Calculated properties

1. Hg₂Pb₂S₃Se (P3m1, no. 156), on the lattice of Pb2Cd2S3Se: HSE06@PBE (remark: doubtful: the step to a band edge, which was taken from another method's bands, may not hold here) theoretical lowest direct band-gap energy E_dir 1.060 eV
2. wurtzite gallium arsenide (P6₃mc, no. 186), at 2 GPa: r²SCAN theoretical lowest direct band-gap energy E_dir 1.155 eV; vs lab value: GaAs (cubic, F-43m) at ambient pressure: band gap = 1.4 eV (298 K)